Computed values

With VASP (PBE), we obtain for a cubic (3C) SiC layer with a thickness of 11 µm and a doping density of 7 × 10¹⁵ cm⁻³ (remark: an upper limit) a log10 of the tunneling current at the breakdown voltage of -20 A/cm².